Computed values

MoTe2, free-standing 2D crystal
functional: LDA
heat of formation: -0.16 eV per atom

Ti2Te2P, sheet
functional: PET-OMAD-S (machine-learned potential)
remark: doubtful: it includes the strain energy of another functional's geometry
heat of formation: -0.95 eV per atom

TiWSe4 in P-6m2
functional: r2SCAN
remark: doubtful: it includes the strain energy of another functional's geometry
heat of formation: -0.87 eV per atom

Ni6FePt in Fm-3m, 1 + 1 superlattice
functional: revPBE
remark: doubtful: it includes the strain energy of another functional's geometry
heat of formation: -0.07 eV per atom